First-principles data

Formula & Space group & Theory & Net moment [μB/atom] \\
\hline
CrRuF7 & No. 4 & r2SCAN+U & 0.00 \\
AuNbI6 & No. 9 & r2SCAN+rVV10 & 0.00 \\